Within r2SCAN+SOC, the Na_Mg defect in AlB2-type MgB2 (1 out of 8) is found to have a substitution energy of 1.61 eV.